Mg_i^{0} in D019 YMg3 (supercell of 24 atoms) was studied in r²SCAN, where its largest displacement of a host atom equals 2.161 Å. Within r²SCAN, Cu_i^{0} in Ni3PtO6 (space group R3, rhombohedral) (supercell of 40 atoms) (remark: doubtful) is found to have a largest displacement of a host atom of 0.385 Å.